According to PBE+D3(BJ), ordered Cd0.5Zn0.5O (11-20) (P3m1, no. 156) (5.2 Å slab) has an E_vac − E_CBM of 4.70 eV.

At the DFT (PBE) level, antifluorite sodium selenide (1 1 0) (19.4 Å slab) shows an E_vac − E_CBM of 2.70 eV.

At the r2SCAN meta-GGA level, a (0 0 1) slab of silicon (Si) (9.5 Å thick hydrogen-passivated film) shows an E_vac − E_CBM of 3.73 eV.

According to DFT (PBEsol), a (0 0 1) slab of hafnia (HfO2) (Pbca, no. 61) (15.1 Å slab) has an E_vac − E_CBM of 3.96 eV. As measured, HfO2 (phase not stated) has an electron affinity of 2.7 eV.

At the HSEsol level, a sheet of W2Se3S (remark: doubtful) shows an E_vac − E_CBM of 3.26 eV.

According to HSE06 hybrid DFT, a 2D slab of ordered MoS1.5Se0.5 (P21/m, no. 11) (N = 3 layers) (remark: doubtful) has an E_vac − E_CBM of 3.89 eV.

According to DFT (PBEsol), GaBP2 (11-20) (R3m, no. 160) (7.1 Å slab) has an E_vac − E_CBM of 4.65 eV.

According to DFT (PBE), a 2D slab of Hf2Zr2Se5S3 has an E_vac − E_CBM of 5.13 eV.